amorphous InGaZnO4 cooled from the melt at 270 K/ps, O atom (bonded to 2 In and 1 Ga; 3.37 Å from the defect) at interstitial H (charge +1; as a hydroxyl; nearest metals Ga at 2.4 Å, Ga at 2.6 Å, In at 2.7 Å, In at 2.8 Å and Ga at 2.9 Å) by HSE06 on r²SCAN geometries (remark: such values missed their lab check; a learned potential made the glass) → quadrupole coupling C_Q of ¹⁷O 3.22 MHz
amorphous 1:2:1 indium-gallium-zinc oxide, In atom (neighbours O at 2.07, 2.19, 2.19, 2.20 and 2.21 Å; nearest metal Zn at 3.06 Å; 2.4 Å from the defect) at an O vacancy holding one H (charge 0; as H on metal; the missing O was bonded to 2 In and 1 Ga; nearest metals Zn at 1.7 Å, Ga at 1.9 Å, In at 2.4 Å, In at 2.5 Å and In at 3.8 Å) by LAK on r²SCAN geometries (remark: not checked against measurements; a learned potential made the glass; it may ionize in a larger cell; the isotropic part lacks core polarization; this form is never the stable one in HSE06) → isotropic ¹¹⁵In hyperfine coupling 84.0 MHz, principal ¹¹⁵In hyperfine value (smallest in size) 82.0 MHz, principal ¹¹⁵In hyperfine value (middle in size) 82.0 MHz, principal ¹¹⁵In hyperfine value (largest in size) 89.0 MHz
β-Si3N4(0001) carrying NH2 at 6.0 per nm² and NH at 6.0 per nm², with 2.0 NH2 per nm² converted to Cl, 1.50 nm² cell by r²SCAN+rVV10 (remark: from a provisional projection) → mean ICOHP of the intact back bonds to N before the modification (surface Si bonded to 1 Cl of the added atoms) -8.21 eV, mean ICOHP of the intact back bonds to N after the modification (surface Si bonded to 1 Cl of the added atoms) -8.30 eV
Al/Ir-terminated IrAl(110) with adsorbed Al(C2H5)2F by r²SCAN+rVV10//rev-vdW-DF2 (remark: the same calculation in rev-vdW-DF2 missed its lab check) → adsorption energy (negative if bound) -2.64 eV, formation energy (against Al(s), CH4(g), HF(g) and H2(g)) -0.82 eV
hydroxyl-covered anatase TiO2(001) with a terminal OH density of 4.7 × 10¹⁴ cm⁻², N atom (in NH4, which has no bond to the surface; bonded to 4 H; donating 3 H bonds to O) of reacted NH3 (turned into NH4 (with H from the slab, with no bond to the surface)), coverage 0.78 per nm² by HSE06 ΔSCF on r²SCAN+rVV10 geometries (remark: the real surface's full reconstruction is left out; other products may be lower) → core-level N 1s binding energy (from the vacuum level of the adsorbate-free surface, calibrated to one measured line) 407.56 eV
AlSb [F-43m], zirconium replacing aluminum at the intrinsic stacking fault on the (111) plane, charge +1, relative to its site in the bulk on the polar fault's lower-energy side by r²SCAN (VASP) (remark: not checked against measurements; uncertain by about 0.005 eV from the potential step across the fault) → site energy (0.5 Å from the fault's middle towards the cation face, in hexagonal stacking) -0.100 eV, site energy (3.1 Å from the fault's middle towards the anion face, in hexagonal stacking) -0.058 eV, site energy (4.0 Å from the fault's middle towards the cation face, in cubic stacking) -0.054 eV, site energy (11.2 Å from the fault's middle towards the cation face, in cubic stacking) 0.000 eV
Al3Zr [Pm-3m], interstitial Al by RPBE (remark: the same calculation in r2SCAN missed its lab check on diffusion in compounds) → migration barrier 0.09 eV, activation energy of diffusion, formation plus migration (stoichiometric crystal at 300 °C) 3.30 eV
m-HfO2, Rh_{i}, net spin 0 μB at charge +3 and 1 μB at charge +2 by hybrid DFT (HSE06) (remark: a lower electronic state was found; from an extrapolated curve; such barriers missed their lab check, and real ones can be far lower) → classical capture barrier from the configuration-coordinate curves (electron capture at charge +3) 0.85 eV
single copper adatom at the B-type step edge, with its triangular microfacet, on rhodium (111) by transition-state theory on RPBE with PBEsol's prefactor (remark: the same calculation in r2SCAN+rVV10 missed its lab check on barriers; only a scale, as the barrier is under 3 kT) → rate per path of hopping on the terrace (250 °C) 1.8e+11 s⁻¹, rate per path of hopping on the terrace (400 °C) 3e+11 s⁻¹
Al2O3 on GaN(0001), O atom (bonded to 3 Al at 1.74 to 1.87 Å; 3.6 Å from the defect's centre; 2.9 Å into the amorphous Al2O3 from the interface at the Ga face (0001) of GaN) at an O vacancy (charge +2; 2.7 Å into the amorphous Al2O3 from the interface at the Ga face (0001) of GaN) in a stack by r²SCAN ΔSCF on HSE06 geometries (remark: atoms' shifts narrowly missed their lab check; one small model of the interface; the glass has partly ordered; includes a wider rearrangement of the stack; atoms move off their sites) → core-level O 1s binding-energy shift (relative to the same atom without the defect) 1.18 eV
the reaction 2/3 Al(CH3)3(g) + MoI4(g) → Mo(s) + 2/3 AlI3(g) + 2 CH3I(g) by RPBE//rev-vdW-DF2 (remark: this method missed its lab check, putting depositions too far uphill) → electronic reaction energy -0.59 eV, reaction free energy with each gas at 1 bar (200 °C) -0.98 eV, reaction free energy with each gas at 1 bar (300 °C) -1.06 eV, reaction free energy with each gas at 1 bar (400 °C) -1.14 eV
Pt(CH3)2(CO)2(a) + H(a) → Pt(CH3)(CO)2(a) + CH4(a) step at the silicon-terminated (011) plane of PtSi (indexed with b < a < c) by harmonic transition-state theory on optB88-vdW//rev-vdW-DF2 (remark: the same calculation in rev-vdW-DF2 missed its lab check on barriers) → log10 of the forward rate constant in s⁻¹ (200 °C, per site at unit coverages) 0.7, log10 of the forward rate constant in s⁻¹ (300 °C, per site at unit coverages) 2.9, log10 of the forward rate constant in s⁻¹ (400 °C, per site at unit coverages) 4.5, log10 of the backward rate constant in s⁻¹ (300 °C, per site at unit coverages) -2.5
clean Ru(0001) vs. a-Si3N4 bearing 4.3 NH2/nm² and 4.3 NH/nm², initial uptake of bis(ethylcyclopentadienyl)ruthenium after the inhibitor 1,3-dimethylimidazol-2-ylidene (100 Pa; a full layer wherever it stays), precursor at 10 Pa by transition-state theory on r²SCAN+rVV10 (no better than guessing on published processes) (remark: this method missed its lab check on sticking probabilities; first steps on ideal surfaces, not a film's selectivity; one patch of a glass that a learned potential made; the slab has a lower form; this approach missed its lab check on selectivity; uptake on Ru(0001) is rough; uptake on Si3N4 is rough) → log10 of the uptake rate on Ru(0001) over that on Si3N4 (150 °C) -4.5, log10 of the uptake rate on Ru(0001) over that on Si3N4 (250 °C) -3.7, log10 of the uptake rate on Ru(0001) over that on Si3N4 (350 °C) -3.1
breaking of the silicon-silicon bond in SiHF2-SiH3 (a molecular model of silicon) by the OH⁻ ion in water, 3 further explicit waters, etchant at 1 mol/L, associative path by ωB97M-V/SMD//B3LYP-D4 (remark: this method missed its lab check; no saddle was found, so a constrained structure stands in for it) → electronic energy of the first transition state relative to the separated reactants (Si-O forms and H transfer) -22.4 kJ/mol
a free-standing (-101) film of 8 cation layers cut from monoclinic (P21/c) ZrO2, at -3% biaxial strain, bare by r²SCAN+rVV10 (remark: not checked against measurements) → spacing between cation layers 1 and 2 (counted from the surface, mean of both faces) 1.918 Å, spacing between cation layers 2 and 3 (counted from the surface, mean of both faces) 2.092 Å, spacing between cation layers 3 and 4 (counted from the surface, mean of both faces) 2.092 Å, spacing between cation layers 4 and 5 (counted from the surface, mean of both faces) 2.056 Å
Sc- and V-codoped o-ZrO2 (Pca2₁), Sc at 6.25% and V at 6.25% of the cation sublattice, stress-free, one quasi-random Zr28Sc2V2O64 cell by DFT (PBEsol) (remark: not checked against measurements) → lattice constant a 5.280 Å, lattice constant b 5.026 Å, lattice constant c 5.063 Å
surface step Ti(CH3)Cl3* + H* → TiCl3* + CH4* on γ-TiAl(110) terminated by Al by rev-vdW-DF2 (remark: this method puts whole depositions too far uphill) → reaction energy (each species adsorbed separately) 0.31 eV
AlN, Ba_{Al}, charge -1, no free-carrier scattering, 1e20 defects/cm³, averaged over directions by PBEsol (partly with r²SCAN force constants) + T-matrix and Boltzmann transport (remark: the same calculation in r2SCAN missed its lab check on dopants that give free carriers; from a small supercell, whose images affect the defect strongly) → lattice thermal conductivity at 300 K (with only the defect's mass change) 123 W/(m K)
amorphous In-Ga-Zn oxide (In:Ga:Zn = 2:1:1), H atom (of a hydroxyl; nearest O at 0.986 and 1.80 Å; its O has In at 2.22 Å (which has 5 O), In at 2.30 Å (6 O), In at 2.45 Å (6 O)) at interstitial H (charge +1; as a hydroxyl; nearest metals In at 2.6 Å, Ga at 2.6 Å, In at 2.6 Å, Ga at 2.6 Å and In at 2.9 Å) by DFT (r2SCAN) (remark: such values missed their lab check, which had only other elements; a learned potential made the glass; includes a lasting rearrangement of the glass) → quadrupole coupling C_Q of ²H 0.233 MHz, field-gradient asymmetry η 0.10
ZnO, Hf_{Zn} by HSE06 + a hydrogenic model with r²SCAN's band mass (remark: spin-orbit coupling matters here, and is left out; less sure for a partly filled d or f shell; the host's gap may be too narrow) → transition level above valence band (+2/+1) 2.41 eV, transition level below conduction band (+2/+1) 0.13 eV, transition level above valence band (+1/0) 2.51 eV, transition level below conduction band (+1/0) 0.03 eV
gaseous octafluorocyclobutane (C4F8), C atom (bonded to 2 F and 2 C; one of 4 alike), isolated molecule by r²SCAN on r²SCAN+rVV10 geometries → Bader charge of C (ground state) 1.30 e, Bader charge of C (with the core hole, counting its charge) 0.41 e
the reaction CH3NHC* → CH3NC* + H* on W(110) by harmonic transition-state theory on optB88-vdW//rev-vdW-DF2 (remark: the same calculation in rev-vdW-DF2 missed its lab check on barriers) → log10 of the forward rate constant in s⁻¹ (200 °C) 3.5, log10 of the forward rate constant in s⁻¹ (300 °C) 5.3, log10 of the forward rate constant in s⁻¹ (400 °C) 6.6, log10 of the backward rate constant in s⁻¹ (300 °C, per site at unit coverages) -1.2
two-atom system of uncharged F and Br in free space, lowest electronic state found, head-on collision, by centre-of-mass energy by scalar-relativistic PBE0 (remark: not checked against measurements) → distance of closest approach (at 1000 eV) 0.4296 Å, distance of closest approach (at 3000 eV) 0.2806 Å
gas-phase reaction SiCl2(NMe2)2 → SiCl2(NMe2) + NMe2 by CCSD(T)//PBE0-D3(BJ) (remark: not checked against measurements) → bond dissociation enthalpy at 298 K 414.9 kJ/mol
single F-for-O substitution in an amorphous oxide with cation composition In:Ga:Zn = 2:3:1, at an O site originally bonded to Ga at 1.88 Å, Ga at 2.02 Å, Zn at 2.12 Å, In at 2.22 Å by HSE06 (relaxed in HSE06) (remark: a learned potential made the glass; not checked against measurements; one site in one model) → reaction energy of filling the O vacancy (negative if favourable) (from ½F2, charge 0 when empty and +1 when filled, Fermi level at the conduction band minimum) -4.52 eV, reaction energy of filling the O vacancy (negative if favourable) (from ½F2, charge +2 when empty and +1 when filled, Fermi level at the conduction band minimum) -4.21 eV
bare Pnma-NiSi(010) (b < a, c), reaction H2 → H* + H*, 1.13 nm² cell by r²SCAN+rVV10 (remark: not checked against measurements; the slab has a lower form) → reaction energy (from the separated reactants to the adsorbed products) -0.15 eV
vapor-phase elimination of atomic Br from RuCl2Br to give RuCl2 by CCSD(T)//ωB97X-D3(BJ) (remark: not checked against measurements) → bond dissociation energy at 0 K 1.88 eV
Si(100)-(2×1) with the dangling bond of every dimer atom saturated by one F, surface F atom (bonded to Al of the adsorbate; 1.0 Å below the adsorbate-free surface's top heavy atom) beside reacted AlMe3 (split into C2H6AlF (with F from the slab, on F) and CH3 (on Si)), coverage 0.85 per nm² by r²SCAN on r²SCAN+rVV10 geometries (remark: other products may be lower) → Bader charge of F (ground state) -0.88 e, Bader charge of F (with the core hole, counting its charge) -0.07 e
short-circuited NbN(111)/AlN(0001)/NbN(111) capacitor with a wurtzite film and N-terminated electrodes, 8 cation planes thick, rock-salt NbN strained to fit the film, abrupt single-domain model by RPBE on r²SCAN+rVV10 geometries (remark: not checked against measurements; an electrode reconstructed) → out-of-plane electric field in the film (negative if it opposes the polarization) -5.0 MV/cm
yttrium- and scandium-doped Pca2_1 HfO2 with the two dopants on 3.12% and 3.12% of the cation sites respectively and 1.56% of the O sites vacant for charge compensation, stress-free, one quasi-random Hf30YScO63 cell, single domain, axis 1 the long one and 3 along the polarization as counted from fluorite by r²SCAN+rVV10 (remark: not checked against measurements) → elastic constant C44 92 GPa, elastic constant C55 90 GPa, elastic constant C66 128 GPa
the gas-phase dissociative ionization e⁻ + NiO2 → NiO + O⁺ + 2 e⁻ by B2GP-PLYP-D3(BJ)//ωB97X-D3(BJ) (remark: not checked against measurements; a ground state's spin is unsure; spin-contaminated) → thermochemical threshold energy at 0 K 16.87 eV
oxygen vacancy near the a-SiO2/a-InGaZnO4 interface, 3.2 Å into the amorphous SiO2 from interface 1, at a site bonded to 2 Si by hybrid DFT (HSE06) (remark: one site in one model; this method missed its lab check) → isotropic Si-29 hyperfine coupling of the atom with the most spin (charge state +1) -213.5 MHz